DFT results

| compound | space group | method | remark | highest Γ-point phonon frequency [cm-1] |
|---|---|---|---|---|
| tetragonal Ti2GeO6 | P42/mnm, #136 | SevenNet-0+D3(BJ) (machine-learned potential) | without LO-TO splitting | 769 |
| trigonal Fe9PtPd2 intermetallic | P-3m1, #164 | DFT-PBEsol | without LO-TO splitting | 294 |
| RuAgCu2 | P3m1 | PET-OMat-S (machine-learned potential) | without LO-TO splitting | 234 |
| tetragonal nickel germanide (NiGe4) | P4/nbm, #125 | DFT-r2SCAN | doubtful; without LO-TO splitting | 228 |
| monoclinic ordered In0.75Ga0.25Te0.125Se0.875 | Cm, #8 | PET-OMat-S+D3(BJ) (machine-learned potential) | without LO-TO splitting | 248 |
| GaB4As5 | Imm2 | DFT-PBEsol | without LO-TO splitting | 678 |
| W5Ag | Cmmm | SevenNet-l3i5 (machine-learned potential) | without LO-TO splitting | 196 |
| tetragonal V5Pt4Ni intermetallic | P4/mmm, #123 | DFT-PBEsol | without LO-TO splitting | 313 |
| trigonal CoNiCuAl2 intermetallic | P3m1, #156 | DFT-PBEsol | without LO-TO splitting | 406 |
| orthorhombic Sn2SbSe4 | Fdd2, #43 | PET-OMAD-S (machine-learned potential) | without LO-TO splitting | 183 |
| tetragonal Ir5ZnAl4 intermetallic | P4/mmm, #123 | PET-OMat-S (machine-learned potential) | without LO-TO splitting | 423 |
| BeZn4S5 | I-4m2 | DFT-PBEsol | without LO-TO splitting | 560 |
| tetragonal Ni4Cu3Zn intermetallic | I4/mmm, #139 | DFT-PBEsol | without LO-TO splitting | 273 |
| Fe2CoPt2Ni | P4mm | DFT-PBEsol | without LO-TO splitting | 272 |
| rhombohedral Ag3Cu2 intermetallic | R-3m, #166 | EAM (force field) | without LO-TO splitting | 229 |
| monoclinic lanthanum bismuth oxide (LaBiO3) | P21/c, #14 | MACE-MPA-0 (machine-learned potential) | without LO-TO splitting | 513 |